Calculated properties

At the DFT (r2SCAN) level, a nearest-neighbor N(O)–H(i) pair in bixbyite In2O3 (space group Ia-3, #206) (net spin moment: 1 μB for charge +3, 0 μB for charge +2, metastable defect configuration for charge +2) (remark: it has rearranged away from the named sites; one charge is never the lowest (negative U); the pair isn't bound at some charges) shows a mass-weighted displacement ΔQ between the charge states (+3/+2) of 3.10 amu^½ Å and a largest displacement of an atom between the charge states (+3/+2) of 0.24 Å.
According to HISS, Li on Ga's site next to Sc on Ga's site in wurtzite GaN (space group P63mc) (net spin 1 μB at charge -1 and 0 μB at charge -2) has a mass-weighted displacement ΔQ between the charge states (-1/-2) of 1.92 amu^½ Å and a largest displacement of an atom between the charge states (-1/-2) of 0.22 Å.
According to hybrid DFT (HSE06), In on Hf's site in HfO2 (space group Pca21) (net spin 2 μB at charge +1 and 1 μB at charge 0) (remark: the same atoms are lower as another defect) has a mass-weighted displacement ΔQ between the charge states (+1/0) of 3.18 amu^½ Å and a largest displacement of an atom between the charge states (+1/0) of 0.15 Å.
At the HISS level, Sb on Si's site in Si2N2O (space group Cmc21) (net spin 1 μB at charge -2 and 0 μB at charge -3, in a metastable form at charge -3) (remark: one charge is never the lowest (negative U); the same atoms are lower as another defect) shows a mass-weighted displacement ΔQ between the charge states (-2/-3) of 3.07 amu^½ Å and a largest displacement of an atom between the charge states (-2/-3) of 0.49 Å.
At the hybrid DFT (HSE06) level, substitutional aluminum (Al_Hf) near the interface in an amorphous HfO2-on-Al2O3 stack, both layers amorphous (6-coordinated site (all O) in amorphous HfO2, 1.1 Å away from interface 2) (remark: one site in one model; a metastable level; includes a wider rearrangement of the stack; involves a charge at which the stack's own anions bond to each other; not converged with the cell's size; this method missed its lab check; includes rebonding) shows a mass-weighted displacement ΔQ between the charge states (+1/0) of 16.8 amu^½ Å.
At the HISS level, a nearest-neighbor O(C)–Sc(Si) pair in 4H-SiC (hk pair with h on the C sublattice and k on the Si sublattice, net magnetic moment 0 μB when the charge is +1 and 1 μB when it is 0) shows a mass-weighted displacement ΔQ between the charge states (+1/0) of 2.86 amu^½ Å and a largest displacement of an atom between the charge states (+1/0) of 0.52 Å.
At the hybrid DFT (HSE06) level, the point defect Ti(La) in A-La2O3 (net spin moment: 1 μB for charge 0, 0 μB for charge -1, metastable defect configuration for charge -1) (remark: a lower electronic state was found) shows a mass-weighted displacement ΔQ between the charge states (0/-1) of 2.84 amu^½ Å and a largest displacement of an atom between the charge states (0/-1) of 0.14 Å.
At the HISS level, the point defect Mo(Al) in wurtzite AlN (net spin moment: 3 μB for charge 0, 4 μB for charge -1, metastable defect configuration for charge 0) shows a mass-weighted displacement ΔQ between the charge states (0/-1) of 1.55 amu^½ Å and a largest displacement of an atom between the charge states (0/-1) of 0.12 Å.
At the hybrid DFT (HSE06) level, the point defect Pt(Zr) in monoclinic ZrO2 (net spin moment: 1 μB for charge -3, 0 μB for charge -4, metastable defect configuration for charge -4) (remark: one charge is never the lowest (negative U); it has rearranged away from the named sites) shows a mass-weighted displacement ΔQ between the charge states (-3/-4) of 5.73 amu^½ Å and a largest displacement of an atom between the charge states (-3/-4) of 0.35 Å.
According to DD-r²SCAN, Cu on Ti's site in tetragonal SrTiO3 (space group I4/mcm) (net spin 2 μB at charge -1 and 1 μB at charge -2) (remark: depends on the cell's size; may include a distortion of the host itself) has a mass-weighted displacement ΔQ between the charge states (-1/-2) of 2.49 amu^½ Å and a largest displacement of an atom between the charge states (-1/-2) of 0.15 Å.
At the hybrid DFT (HSE06) level, an H atom in an interstitial position near the boundary between nitrided SiO2 and 4H-SiC polar faces (4.7 Å into the 4H-SiC from interface 2, the C face, (000-1), of 4H-SiC against nitrided SiO2, bonded to 1 C at charge +1, bonded to 4 Si at charge -1) (remark: one site in one model; its depth differs with its charge; this method missed its lab check; includes rebonding) shows a mass-weighted displacement ΔQ between the charge states (+1/-1) of 4.4 amu^½ Å.
At the DFT (r2SCAN) level, the point defect Ag(Si) in quartz (SiO2) (space group P3_221, #154) (spin-polarized, total moment 2 μB at charge state +1 and 1 μB at charge state 0) (remark: the same atoms are lower as another defect; one charge would lose its carrier to a band) shows a mass-weighted displacement ΔQ between the charge states (+1/0) of 3.66 amu^½ Å and a largest displacement of an atom between the charge states (+1/0) of 0.27 Å.